## CuGaSn (Fmmm, No. 69)
PET-OMat-S (machine-learned potential) results
bulk modulus B: 72 GPa

## Rb2NbSeCl5 (I4mm)
PET-MAD-S 1.6 (machine-learned potential) results
bulk modulus B: 15 GPa

## GeSi3 (P-3m1, No. 164)
PET-OMAD-S (machine-learned potential) results
bulk modulus B: 83 GPa

## Ir2In2B (Immm)
hybrid DFT (HSE06) results
bulk modulus B: 168 GPa

## CrCu5 (P4/mmm, No. 123)
MACE-MPA-0 (machine-learned potential) results
remark: not the ground state
bulk modulus B: 126 GPa

## MgLu2HfO6 (R-3, No. 148)
DFT-PBEsol results
bulk modulus B: 114 GPa

## A15 Nb3Rh
DFT (r2SCAN) results
bulk modulus B: 215 GPa

## In4GaAlP6 (P3m1)
PET-OMAD-S+D3(BJ) (machine-learned potential) results
bulk modulus B: 74 GPa

## Y2VAsO8 (I-4m2, No. 119)
DFT (r2SCAN) results
bulk modulus B: 141 GPa

## HfTiWC2 (R3m)
SevenNet-0 (machine-learned potential) results
bulk modulus B: 268 GPa

## AlB3P3As (Pm, No. 6)
DFT-PBEsol results
bulk modulus B: 129 GPa

## AuPbBi (F-43m)
MACE-MPA-0 (machine-learned potential) results
bulk modulus B: 51 GPa